First-principles data

Crystal  Case  Functional  Remark  Bromine-lithium distance in the transition-state geometry, for the bond that forms [angstrom]  Titanium-fluorine distance in the transition-state geometry, for the bond that forms [angstrom]  Titanium-bromine distance in the transition-state geometry, for the bond that breaks [angstrom]  Fluorine-lithium distance in the transition-state geometry, for the bond that breaks [angstrom]  Lower bound on the imaginary-mode wavenumber of the transition state [cm⁻¹]
LiF(100)  ligand transfer F* + TiBr4 → Br* + TiFBr3, which hands Br to a top Li atom (originally bonded to 5 F), 1.18 nm² cell  r2SCAN+rVV10  the saddle covers only part of the step  2.81  2.76  2.34  2.04  95